DFT results

CdSiSb₂ (P4/mmm, tetragonal), in the ZnSiSb₂ lattice by PBE+SOC (remark: doubtful) => mean Fermi velocity ⟨v_F⟩ 9.382 10⁵ m/s
Heusler InCo₂Fe (Fm-3m, cubic), ε_[111] = +2%, uniaxial by DFT (PBEsol) => mean Fermi velocity ⟨v_F⟩ 5.501 10⁵ m/s, highest spin moment of any atom 2.799 Bohr magnetons, strain-induced change in total energy 3.478 meV atom⁻¹, stress along the uniaxial loading direction (positive for tension) 4.282 GPa
FeZn₂Si (Fm-3m, cubic), at 12 GPa by DFT (PBEsol) (remark: doubtful) => mean Fermi velocity ⟨v_F⟩ 3.164 10⁵ m/s
S (C2/m) by MS2 => mean Fermi velocity ⟨v_F⟩ 4.529 10⁵ m/s
GaNaSeTe (P4mm, tetragonal) by DFT (PBEsol) => mean Fermi velocity ⟨v_F⟩ 7.237 10⁵ m/s
SnAlCu₂ (P-6m2, hexagonal) by DFT (PBE) => mean Fermi velocity ⟨v_F⟩ 10.88 10⁵ m/s
HfSiGe₂ (R3m, rhombohedral) by WC => mean Fermi velocity ⟨v_F⟩ 2.129 10⁵ m/s
B2 AlCo by DFT (PBE) (remark: doubtful) => mean Fermi velocity ⟨v_F⟩ 2.873 10⁵ m/s
Ga₂Li (P6/mmm, hexagonal) by MS2 (remark: doubtful) => mean Fermi velocity ⟨v_F⟩ 9.751 10⁵ m/s
Sn₃La (Pm-3m, cubic), in the LaPb₃ lattice by rSCAN (remark: doubtful) => mean Fermi velocity ⟨v_F⟩ 5.762 10⁵ m/s
TaNbAsP (Imm2), +0.75% biaxial strain in the (001) plane by DFT (PBE) => mean Fermi velocity ⟨v_F⟩ 3.420 10⁵ m/s, strain-induced change in total energy 1.882 meV atom⁻¹, half-trace of the in-plane stress tensor (compression negative) 2.532 GPa
MgPd (P4/mmm, tetragonal) by WC (remark: doubtful) => mean Fermi velocity ⟨v_F⟩ 7.431 10⁵ m/s
MoWN₂ (Pmm2, orthorhombic), ε_[100] = +1%, uniaxial by r2SCAN meta-GGA => mean Fermi velocity ⟨v_F⟩ 5.368 10⁵ m/s, strain-induced change in total energy 1.639 meV atom⁻¹, stress along the uniaxial loading direction (positive for tension) 5.352 GPa
SnCuAg₂ (P3m1, trigonal) by WC (remark: doubtful) => mean Fermi velocity ⟨v_F⟩ 9.673 10⁵ m/s
B2 ZrRu (Pm-3m), at 8 GPa by r2SCAN meta-GGA (remark: doubtful) => mean Fermi velocity ⟨v_F⟩ 7.145 10⁵ m/s
theta-Ga₂Cu (P4/mmm, tetragonal), +4.5% (001) biaxial strain by PBE+D3(BJ) (remark: doubtful) => mean Fermi velocity ⟨v_F⟩ 10.19 10⁵ m/s, strain-induced change in total energy 21.89 meV atom⁻¹